Simulation summary

Task: estimate the r2SCAN+rVV10 shifted to the HSE06 gap result for C$_{14}$H$_{12}$O$_3$ (#2).
Answer: direct absorption onset at α = 1 μm⁻¹ 4.15 eV, theoretical absorption threshold measured from the band-gap energy 0.11 eV, direct absorption onset at α = 10 μm⁻¹ 4.32 eV, absorption coefficient at 589 nm from direct transitions 0.00 per μm and ideal PCE at 0.5 μm absorber thickness (direct transitions only) 0.0 %

Q: What does DFT-r2SCAN give for Ho$_4$B$_6$O$_{15}$ (#15)?
A: The ΔH$_f$ is -3.22 eV/atom.

Q: What does r2SCAN+rVV10 give for Rb$_3$Al$_2$P$_3$ (#11)?
A: The ΔE(VB1–VB2) is 0.20 eV.

Task: estimate the r2SCAN+U+rVV10 result for Rb3MnCl7 (P4/mbm).
Answer: number of electrons in occupied 4p states per Rb atom 6.0, band center ε_4p − E$_{VBM}$ of occupied Rb states -8.74 eV, number of electrons in occupied 3d states per Mn atom 5.0, band center ε_3d − E$_{VBM}$ of occupied Mn states -4.11 eV, number of electrons in occupied 3p states per Cl atom 5.5 and band center ε_3p − E$_{VBM}$ of occupied Cl states -1.58 eV